Calculated properties

Task: estimate the harmonic transition-state theory on RPBE//rev-vdW-DF2 result for H loss from SiH<sub>3</sub>Cl* to give SiH<sub>2</sub>Cl* and H* on the Si-terminated (112) facet of tetragonal-phase WSi<sub>2</sub> already carrying 16.9 F adatoms per nm² (slab area 1.24 × 10⁻¹⁴ cm² per cell) (remark: the layer has a lower arrangement that the search missed; the barrier may be too high, as the path starts above the reactants' lowest state; the surface itself rearranges; the layer rearranges into a higher form than its reference, and a lower one may exist; may include a further rebuilding of the surface).
Answer: log10 of the reactive sticking coefficient at 300 °C, neglecting site blocking by the layer -33.6

Task: estimate the harmonic transition-state theory on optB88-vdW//rev-vdW-DF2 result for the dissociative step O<sub>2</sub>* → 2 O* on the Ru(10-15) slab precovered to 1.2 dmpd nm⁻² (1.69 nm² cell, dmpd: 2,4-dimethylpentadienyl) (remark: the same calculation in rev-vdW-DF2 missed its lab check on clean surfaces' barriers; any barrier to entering the layer is left out).
Answer: log10 of the reactive sticking coefficient at 300 °C, neglecting site blocking by the layer 0.0

Task: estimate the harmonic transition-state theory on r2SCAN+rVV10//rev-vdW-DF2 result for the reaction Ir(C2H4)2(Cp)* → Ir(C2H4)(Cp)* + C2H4* on Ir(211) precovered with 1.6 (Cp) per nm² (1.82 nm² cell) (remark: the same calculation in rev-vdW-DF2 missed its lab check on clean surfaces' barriers; may be too fast, as any rise to the separated fragments isn't counted).
Answer: log10 of the reactive sticking coefficient at 300 °C, neglecting site blocking by the layer 0.0

Q: What does harmonic transition-state theory on RPBE//rev-vdW-DF2 give for the reaction AlH(CH3)2* → AlH(CH3)* + CH3* on Al-terminated θ-CuAl2(001) precovered with 2.2 hfac per nm² (1.83 nm² cell, hfac: hexafluoroacetylacetonate) (remark: counts from the reactant's rearranged layer; the search may have missed a lower arrangement of the layer)?
A: The log10 of the reactive sticking coefficient at 300 °C, neglecting site blocking by the layer is -7.8.